Compound  Space group  System  Functional  Remark  Calculated band gap [eV]
CaBaAsF  P4/nmm, no. 129  start: HSE06  GW (G₀W₀@HSE06)  -  2.97
CaSc2HfO6  R3  -  HSE06  -  6.34
Fe2Ra2O5  I4/mmm, no. 139  -  r2SCAN  -  0.93
TlPdTb2  Fm-3m, no. 225  -  PBE  4f levels left out  0.00